Compound; Space group; Case; Theory; Remark; Result
amorphous Ga-Zn oxide (Ga:Zn = 1:2); -; "Zn atom (bonded to 4 O; 3.34 Å from the defect) at an O vacancy (charge 0; the missing O was bonded to 1 Ga and 2 Zn; nearest metals Zn at 1.6 Å, Zn at 1.6 Å, Ga at 1.6 Å, Zn at 3.3 Å and Zn at 3.4 Å)"; HSE06 on r2SCAN geometries; "such values missed their lab check; a learned potential made the glass"; C_Q (e²qQ/h) of ⁶⁷Zn 15.9 MHz
amorphous phase of In-Ga-Zn-O with 1:4:1 cation stoichiometry; -; "H atom (neighbours Ga at 1.66 Å (which has 3 O), Ga at 1.84 Å (4 O); nearest O at 2.69 and 2.72 Å) at an O vacancy holding one H (charge 0; as H on metal; the missing O was bonded to 1 In and 2 Ga; nearest metals Ga at 1.7 Å, Ga at 2.1 Å, In at 3.0 Å, Ga at 3.2 Å and Ga at 3.3 Å)"; LAK on r2SCAN geometries; "not checked against measurements; a learned potential made the glass; it may ionize in a larger cell; this form is never the stable one in HSE06"; "isotropic part of the ¹H hyperfine tensor 9.8 MHz; ¹H A-tensor principal value (smallest by absolute value) 7.8 MHz; principal hyperfine parameter Aii of ¹H (second largest in magnitude) 8.3 MHz; A_max(¹H) (hyperfine principal value of largest magnitude) 13.2 MHz"
wurtzite OZn; P63mc; Al–Ag defect pair (AlZn–AgZn), charge +1, C1 symmetry, local vibrational mode: the highest of 8, mainly a stretch of O-Al; PBEsol at r2SCAN's lattice; its lab check passed, but had no case like this; harmonic frequency 723 cm^-1
molybdenite (MoS2); P63/mmc; substitutional Au on the Mo site (AuMo); HSE; -; "zero-phonon energy for hole capture at a centre of charge -1 0.70 eV; relaxation energy for hole capture in charge state -1 0.09 eV; mean energy of the phonons coupled to hole capture by a centre of charge -1 27 meV; S (Huang–Rhys, lower bound) for h⁺ capture at q = -1 3.3; classical barrier for nonradiative hole capture in charge state -1 1.06 eV; free-to-bound emission peak (radiative hole capture, initial q = -1) 0.61 eV"
amorphous phase of In-Ga-Zn-O with 3:1:1 cation stoichiometry; -; "O atom (bonded to 1 In and 3 Ga; 3.55 Å from the defect) at an O vacancy holding two H (charge +2; as one H on metal and a hydroxyl; the missing O was bonded to 2 In and 1 Ga; nearest metals Ga at 1.7 Å, In at 2.3 Å, In at 2.9 Å, In at 3.3 Å and Zn at 3.4 Å)"; r²SCAN; "not checked against measurements; a learned potential made the glass; includes a lasting rearrangement of the glass; without the cell's charged background, about 0.2 eV higher per unit of positive charge; with the core hole its sign may differ"; "O 1s binding energy shift without final-state effects, relative to the O average in the defect-free film 0.71 eV; ΔEB(O 1s, initial state) with respect to the same site in the defect-free cell 0.24 eV"
rhombohedral (R3m) InGaZnO4 in which 6.25% of the In is replaced by Y ([Y] = 7.7×10²⁰ cm⁻³); -; fixed cell of the undoped crystal (r2SCAN), separate Ga and Zn layers, periodic neutral dopants, 3m site; r²SCAN; not checked against measurements; "average Y nearest-neighbor distance 2.270 angstrom; min. NN distance of Y 2.252 angstrom; maximum nearest-neighbour distance of Y 2.288 angstrom; distance of Y from the ideal lattice position 0.16 angstrom; avg. NN bond length of the replaced host atom (undoped) 2.188 angstrom"
wurtzite AlN; P63mc; O on N's site next to O on N's site, charge -2, C1 symmetry; PBEsol at r2SCAN's lattice; -; "shortest O–Al bond length at the defect 1.734 angstrom; average distance to 2 neighbouring Al atoms from the defect O whose closest Al is further away 1.771 angstrom"
amorphous InGaZnO4 of low density (5.24 g/cm³); -; "O atom (neighbours Zn at 1.89 Å (which has 3 O), In at 2.11 Å (5 O), In at 2.17 Å (5 O); 2.7 Å from the defect) at an O vacancy (charge 0; the missing O was bonded to 2 Ga and 1 Zn; nearest metals Ga at 1.4 Å, Ga at 1.6 Å, Zn at 2.2 Å, Ga at 3.3 Å and In at 3.3 Å), 1 eV broadening, energy scale calibrated to ZnO's measured peak"; r2SCAN with a full core hole; "such values missed their lab check; a learned potential made the glass"; "O K-edge XANES onset energy at σ = 0.25 Mb 531.45 eV; center of gravity of the O K-edge absorption from 528 to 548 eV 538.19 eV; X-ray absorption peak energy Ep (O K edge, 1st of 2 peaks) 533.0 eV; energy position of oxygen K-edge XANES peak 2 of 2 536.7 eV"
(100) germanium substrate, originally bare with buckled dimers in a p(2×2) pattern, that has taken up 1.6 × 10¹⁴ O atoms cm⁻²; -; recoil ejection of GeO from the surface, GeO incl. shared ligands, outward surface-normal recoil of 6.565 eV (one trajectory), 3 Ge-Ge, 1 Ge-O, 1 O-Ge surface bonds, Ge 0.82 Å below the top atom, 1.28 nm² cell, 0 K; r2SCAN molecular dynamics; -; "pull-back force on GeO at 180.13 fs 0.23 eV/Å; pull-back force on GeO at 237.76 fs 0.14 eV/Å"
interstitial hydrogen near the interface of a HfO2/SiO2 stack on Si0.75Ge0.25(001) strained to the Si lattice; -; 0.6 Å into the Si0.75Ge0.25 from interface 1, the upper (001) face of Si0.75Ge0.25 against SiO2, bonded to 2 Si at charge +1, bonded to 1 Si at charge -1, Fermi level at the VBM of Si0.75Ge0.25, against H2 molecules; HSE; "one site in one model; not checked against measurements"; "ΔEf, charge state +1 0.64 eV; ΔEf, charge state 0 1.37 eV"
reaction Ru(acac)* + H* → Ru* + Hacac* on Al/Ru-terminated RuAl(110); -; Hacac: acetylacetone (enol), acac: acetylacetonate; harmonic transition-state theory on rev-vdW-DF2; "this method missed its lab check on barriers; the saddle is only one stage's, and another may be higher; a much lower path may exist; DFT didn't follow the whole path"; "200 °C forward rate constant per site at unit coverages, log10(k/s⁻¹) -8.0; 300 °C forward rate constant per site at unit coverages, log10(k/s⁻¹) -4.4; 400 °C forward rate constant per site at unit coverages, log10(k/s⁻¹) -1.8; log10 kb (s⁻¹ per site, unit coverages) at 300 °C 3.7"
Zr-doped α-Ga2O3 (R-3c) with 3.12% of the Ga sites substituted (1.3×10²¹ cm⁻³); -; regularly spaced neutral dopants, constrained to the pristine r2SCAN cell; r²SCAN; not checked against measurements; "average linear lattice expansion if the cell were free to relax 0.613 %; c-axis strain εc for an unconstrained cell 0.560 %; basal-plane strain upon cell relaxation 0.639 %; (Δa/a)/N_dopant 4.73 Å³; calculated bandgap shift caused solely by the dopants' lattice strain -0.207 eV"
cyclo[C(CH2)CHCHCHCH]* + * → cyclo[C(CH2)CCHCHCH]* + H* on Al-terminated ZrAl3(110) in the D0_23 structure; -; -; harmonic transition-state theory on optB88-vdW//rev-vdW-DF2; the same calculation in rev-vdW-DF2 missed its lab check on barriers; "log10 k_fwd (s⁻¹) at 200 °C -0.1; log10 k_fwd (s⁻¹) at 300 °C 2.1; log10 k_fwd (s⁻¹) at 400 °C 3.6; log10 kb (s⁻¹ per site, unit coverages) at 300 °C 4.4; log10 of the fraction of gas-phase collisions with the surface that lead to reaction at 300 °C 0.0"
bare (110)-oriented tantalum surface; -; "surface Ta atom (bonded to H and 10 Ta, and to Si of the adsorbate; level with the adsorbate-free surface's top heavy atom) beside reacted SiHCl3 (split into ClSi (on Ta), H (on Ta) and 2 × Cl (on Ta)), areal coverage of 0.81 per square nanometer"; r2SCAN ΔSCF on r2SCAN+rVV10 geometries; "its lab check passed, but had no case like this; other products may be lower"; "Ta 4f7/2 core-level binding energy (CLBE, Fermi-level reference, aligned to one measured peak) 21.82 eV; EB(Ta 4f7/2) − EB(substrate Ta 4f7/2) 0.25 eV; Ta 4f7/2 XPS shift due to initial-state effects, measured from the substrate's own peak 0.23 eV; final-state relaxation term in BE(Ta 4f7/2) − BE(substrate Ta 4f7/2) 0.02 eV"
the reactant complex of the gas-phase ligand exchange CoCl2 + Si2H6 → CoHCl + SiH3SiH2Cl; -; quartet; ωB97M-V//ωB97X-D3(BJ); not checked against measurements; enthalpy relative to the separated reactants at 298 K -33.1 kJ mol⁻¹
amorphous oxide of Ga and Zn in the atomic ratio 1:1; -; "Zn atom (neighbours O at 1.89, 1.92, 2.06 and 2.48 Å; nearest metal Ga at 2.90 Å; 3.07 Å from the defect) at an O vacancy (charge +2; the missing O was bonded to 1 Ga and 3 Zn; nearest metals Ga at 2.2 Å, Zn at 2.7 Å, Zn at 2.8 Å, Zn at 2.8 Å and Zn at 3.1 Å)"; r²SCAN; "not checked against measurements; a learned potential made the glass; includes a lasting rearrangement of the glass; without the cell's charged background, about 0.2 eV higher per unit of positive charge; with the core hole its sign may differ"; "Zn 1s binding energy shift without final-state effects, relative to the Zn average in the defect-free film 0.62 eV; ΔEB(Zn 1s, initial state) with respect to the same site in the defect-free cell 0.59 eV"